HfSi3C2Ge2 [Pmm2] / PET-MAD-S 1.6 (machine-learned potential) / volume per atom: 16.0 A^3/atom